HCOOH* → COOH* + H* on acac-precovered Rh(211) (1.7 acac/nm²), 1.78 nm² cell, acac: acetylacetonate | harmonic transition-state theory on RPBE//rev-vdW-DF2 (remark: any barrier to entering the layer is left out; no saddle, as the path falls straight to the products) | base-10 logarithm of the reaction probability per incident gas molecule at 300 °C, if not blocked by the layer -4.2
surface dissociation step H2(ad) → 2 H(ad) on ruthenium(0001) with a pre-existing chlorine coverage of 6.9 atoms per nm², slab cell with a surface area of 1.02 nm² | harmonic transition-state theory on r2SCAN+rVV10//rev-vdW-DF2 (remark: the same calculation in rev-vdW-DF2 missed its lab check on clean surfaces' barriers; any barrier to entering the layer is left out) | base-10 logarithm of the reaction probability per incident gas molecule at 300 °C, if not blocked by the layer -0.6
reaction Mo(C6H6)2* → Mo(cyclo[CCHCHCHCHCH])(C6H6)* + H* on NH-precovered Mo(321), NH density 10.8 nm⁻², slab cell with a surface area of 1.67 nm² | harmonic transition-state theory on optB88-vdW//rev-vdW-DF2 (remark: the same calculation in rev-vdW-DF2 missed its lab check on clean surfaces' barriers; may be too fast, as any rise to the separated fragments isn't counted) | base-10 logarithm of the reaction probability per incident gas molecule at 300 °C, if not blocked by the layer -2.8